Computed values

Compound; Symmetry; Case; Method; Remark; Result; experiment
2H-AsIn; -; uniaxial strain ε = +1% along [1-100]; GFN1-xTB (tight binding); -; lowest zone-centre optic mode frequency (negative when imaginary) 14.54 cm^-1; -
YSc7N8; P4/mmm; -; PET-OMat-S (machine-learned potential); -; lowest zone-centre optic mode frequency (negative when imaginary) 96.11 cm^-1; -
Mn3Ag2Zn5; P4/mmm; -; MACE-MPA-0 (machine-learned potential); -; lowest zone-centre optic mode frequency (negative when imaginary) 47.40 cm^-1; -
Zn6S5Te; Cm; -; PET-OMAD-S (machine-learned potential); -; lowest zone-centre optic mode frequency (negative when imaginary) 44.18 cm^-1; -
Hf2LaNaO6; I-42m, #121; -; SevenNet-l3i5 (machine-learned potential); -; lowest zone-centre optic mode frequency (negative when imaginary) -117.3 cm^-1; -
CdHgSTe; P3m1, #156; +1.6% biaxial strain parallel to (0001), zero out-of-plane strain; DFT (PBEsol); -; lowest zone-centre optic mode frequency (negative when imaginary) 24.69 cm^-1; -
CdHgSeTe; R3m, #160; -; DFT (PBE); -; lowest zone-centre optic mode frequency (negative when imaginary) 25.65 cm^-1; -
Mg2SiGeO6; R3; +1% biaxial strain in the (0001) plane; DFT-LDA; -; "lowest zone-centre optic mode frequency (negative when imaginary) 247.4 cm^-1; one-third of the trace of the high-frequency dielectric tensor 3.386; static refractive index n(0) averaged over directions 1.840; extraordinary minus ordinary refractive index -0.086"; -
MgAgP; Pnma; +3% biaxial strain in the (001) plane; CHGNet 0.3.0+D3(BJ) (machine-learned potential); -; lowest zone-centre optic mode frequency (negative when imaginary) -40.07 cm^-1; -
wurtzite GaN; -; -; DFT (PBEsol); -; lowest zone-centre optic mode frequency (negative when imaginary) 153.3 cm^-1; -
NiAs-type PtSb; -; biaxial ε_∥ = -1%, (11-20) plane; PET-OMAD-S (machine-learned potential); -; lowest zone-centre optic mode frequency (negative when imaginary) 46.29 cm^-1; -
1T-TiSe2; P-3m1; +1.5% biaxial strain in the (0001) plane; PBE+D3(BJ); -; lowest zone-centre optic mode frequency (negative when imaginary) 139.9 cm^-1; -
FeMn; P4/mmm, #123; -; DFT-LDA; doubtful; lowest zone-centre optic mode frequency (negative when imaginary) 146.9 cm^-1; -
HfO4Si; P-421m, #113; -; DFT (PBEsol); -; "lowest zone-centre optic mode frequency (negative when imaginary) 86.80 cm^-1; one-third of the trace of the high-frequency dielectric tensor 4.358; static refractive index n(0) averaged over directions 2.087; extraordinary minus ordinary refractive index 0.098"; HfO4Si (phase not stated): electronic permittivity 3.8
HfZrO4; P-4m2; -1% uniaxial strain along [001]; DFT (PBEsol); -; "lowest zone-centre optic mode frequency (negative when imaginary) 106.3 cm^-1; one-third of the trace of the high-frequency dielectric tensor 5.389"; -
AlPO4; I-4; +1.2% uniaxial strain along [110]; DFT (PBEsol); -; lowest zone-centre optic mode frequency (negative when imaginary) 105.5 cm^-1; -